CaRhNiSi2 (space group I-4m2), (100) surface, 4.0 Å film by MS-B86bl -> density of electronic states g(E) within roughly 0.2 eV on either side of the Fermi level 0.523 states/eV per atom
CuPd8(110) (space group I4/mmm, no. 139), 17.3 Å film by LDA -> density of electronic states g(E) within roughly 0.2 eV on either side of the Fermi level 1.702 states/eV per atom
AgAu3Sr2 (space group Cm, no. 8) by HSE06 -> density of electronic states g(E) within roughly 0.2 eV on either side of the Fermi level 0.269 states/eV per atom
Zr6N5(110) (space group C2/m, no. 12), 13.9 Å film by r²SCAN -> density of electronic states g(E) within roughly 0.2 eV on either side of the Fermi level 0.429 states/eV per atom
Hg2U(10-10) (space group P6/mmm, no. 191), 4.4 Å film by GGA-PBEsol -> density of electronic states g(E) within roughly 0.2 eV on either side of the Fermi level 2.403 states/eV per atom, spin polarization near the Fermi level 48.09 %, maximum atom-resolved spin moment 2.818 μ_B
rock-salt CeO(001), 12.3 Å film by r²SCAN -> density of electronic states g(E) within roughly 0.2 eV on either side of the Fermi level 1.562 states/eV per atom
YbF3, film, in (010) orientation,, about 10 Å thick, with H for the outermost F by GGA-PBEsol (remark: 4f levels left out) -> density of electronic states g(E) within roughly 0.2 eV on either side of the Fermi level 4.926 states/eV per atom
WHfSi2C4(11-20) (space group P3m1, no. 156), 6.4 Å film by GGA-PBEsol -> density of electronic states g(E) within roughly 0.2 eV on either side of the Fermi level 0.175 states/eV per atom